Simulation summary

amorphous In-Ga oxide (In:Ga = 2:1), O atom (bonded to 2 In and 1 Ga; 3.69 Å from the defect) at interstitial H (charge -1; as a hydroxyl; nearest metals Ga at 2.5 Å, In at 2.7 Å, In at 2.8 Å, In at 3.0 Å and In at 3.1 Å) by LAK on r²SCAN geometries (remark: such values missed their lab check; a learned potential made the glass; it may ionize in a larger cell; metals trap two of the electrons, and in HSE06 such forms are almost never as stable as charge +1; includes a lasting rearrangement of the glass) -> quadrupole coupling C_Q of ¹⁷O 3.90 MHz
amorphous InGaZnO4 (a-InGaZnO4), O atom (bonded to 1 In, 1 Ga and 2 Zn; 3.70 Å from the defect) at an O vacancy with one H 4.0 Å away (charge -1; as H on metal; the missing O was bonded to 1 In, 1 Ga and 1 Zn; the metals nearest to the vacant site are Ga at 1.4 Å, In at 1.7 Å, Zn at 2.2 Å, Zn at 3.3 Å and In at 3.5 Å) by HSE06 on r²SCAN geometries (remark: such values missed their lab check; a learned potential made the glass; metals trap two of the electrons, and in HSE06 such forms are almost never as stable as charge +1) -> quadrupole coupling C_Q of ¹⁷O -2.42 MHz
indium gallium oxide (amorphous, 1 In per 1 Ga), O atom (bonded to 1 In and 3 Ga at 1.97 to 2.28 Å), defect-free quenched configuration #6 by LAK on r²SCAN geometries (remark: such values missed their lab check; a learned potential made the glass) -> quadrupole coupling C_Q of ¹⁷O 3.53 MHz
indium zinc oxide (amorphous, 1 In per 5 Zn), O atom (bonded to 4 Zn; 2.97 Å from the defect) at an O vacancy holding two H (charge +2; as one H on metal and a hydroxyl; the missing O was bonded to 2 In and 2 Zn; nearest metals Zn at 1.8 Å, In at 2.4 Å, In at 2.4 Å, Zn at 2.8 Å and Zn at 3.6 Å) by DFT-r2SCAN (remark: such values missed their lab check; a learned potential made the glass) -> quadrupole coupling C_Q of ¹⁷O 1.85 MHz, field-gradient asymmetry η 0.49
amorphous multicomponent oxide with In, Ga and Zn cations in a mole ratio of 1:2:1, O atom (bonded to 3 In at 2.07 to 2.12 Å), defect-free quenched configuration #6 by LAK on r²SCAN geometries (remark: such values missed their lab check; a learned potential made the glass) -> quadrupole coupling C_Q of ¹⁷O 4.44 MHz
amorphous In-Ga oxide (In:Ga = 1:5), O atom (bonded to 1 In and 3 Ga; to 1 In and 2 Ga without the defect; 3.98 Å from the defect) at interstitial H (charge -1; as a hydroxyl; nearest metals Ga at 2.6 Å, In at 2.7 Å, Ga at 2.8 Å, Ga at 2.9 Å and Ga at 3.2 Å) by LAK on r²SCAN geometries (remark: such values missed their lab check; a learned potential made the glass; metals trap two of the electrons, and in HSE06 such forms are almost never as stable as charge +1; includes a lasting rearrangement of the glass; the sign means little, as η is near 1) -> quadrupole coupling C_Q of ¹⁷O -2.67 MHz
gallium zinc oxide (amorphous, 5 Ga per 1 Zn), O atom (bonded to 3 Ga; 2.80 Å from the defect) at an O vacancy holding one H (charge -1; as H on metal; the missing O was bonded to 3 Ga; nearest metals Ga at 1.8 Å, Ga at 1.8 Å, Ga at 2.5 Å, Ga at 3.4 Å and Ga at 3.7 Å) by LAK on r²SCAN geometries (remark: such values missed their lab check; a learned potential made the glass; metals trap two of the electrons) -> quadrupole coupling C_Q of ¹⁷O 4.49 MHz
gallium zinc oxide (amorphous, 1 Ga per 2 Zn), O atom (bonded to 2 Ga and 2 Zn; 3.00 Å from the defect) at an O vacancy holding one H (charge +1; as H on metal; the missing O was bonded to 4 Zn; nearest metals Zn at 1.7 Å, Zn at 1.9 Å, Zn at 2.1 Å, Zn at 2.4 Å and Zn at 3.4 Å) by DFT-r2SCAN (remark: such values missed their lab check; a learned potential made the glass) -> quadrupole coupling C_Q of ¹⁷O -3.69 MHz, field-gradient asymmetry η 0.41
amorphous In2O3 (a-In2O3), O atom (bonded to 4 In; 3.77 Å from the defect) at interstitial H (charge -1; as H on metal; nearest metals In at 1.9 Å, In at 2.0 Å, In at 2.8 Å, In at 3.0 Å and In at 3.3 Å) by HSE06 on r²SCAN geometries (remark: such values missed their lab check; a learned potential made the glass; usually not the lowest form at this charge) -> quadrupole coupling C_Q of ¹⁷O 2.10 MHz
amorphous In-Ga-Zn oxide (In:Ga:Zn = 1:1:4), O atom (bonded to 1 In, 1 Ga and 1 Zn at 1.81 to 2.20 Å), defect-free, quenched sample 5 by r²SCAN with semicore states (remark: such values missed their lab check; a learned potential made the glass) -> quadrupole coupling C_Q of ¹⁷O 4.11 MHz
indium zinc oxide (amorphous, 5 In per 1 Zn), O atom (bonded to 4 In; 3.46 Å from the defect) at an O vacancy (charge 0; the missing O was bonded to 4 In; nearest metals In at 1.9 Å, In at 1.9 Å, In at 2.3 Å, In at 2.4 Å and In at 3.8 Å) by DFT-r2SCAN (remark: such values missed their lab check; a learned potential made the glass; it may ionize in a larger cell) -> quadrupole coupling C_Q of ¹⁷O 2.80 MHz, field-gradient asymmetry η 0.16
amorphous In-Ga-Zn oxide (In:Ga:Zn = 10:1:1), O atom (of a hydroxyl; neighbours In at 2.12 Å (which has 5 O), Zn at 2.17 Å (4 O), In at 2.35 Å (6 O); H at 0.987 Å; 0.99 Å from the defect) at interstitial H (charge -1; as a hydroxyl; nearest metals In at 2.3 Å, Zn at 2.4 Å, In at 2.5 Å, In at 2.7 Å and In at 2.9 Å) by HSE06 on r²SCAN geometries (remark: such values missed their lab check; a learned potential made the glass; it may ionize in a larger cell; metals trap two of the electrons, and in HSE06 such forms are almost never as stable as charge +1; includes a lasting rearrangement of the glass) -> quadrupole coupling C_Q of ¹⁷O -3.92 MHz, field-gradient asymmetry η 0.25